Simulation summary

[DD-r²SCANH with spin-orbit coupling] NaNbS2 [#194]: excess of the least direct gap over the band gap by DD-r2SCANH = 0.63 eV
[DD-r²SCANH with spin-orbit coupling] Ag3AuS2 [#166]: excess of the least direct gap over the band gap by DD-r2SCANH = 0.00 eV
[DD-r²SCANH with spin-orbit coupling] Ba6Al2O8(O2) [I4/m]: excess of the least direct gap over the band gap by DD-r2SCANH = 0.22 eV
[DD-r²SCANH with spin-orbit coupling] YCuTeSe [#14]: excess of the least direct gap over the band gap by DD-r2SCANH = 0.00 eV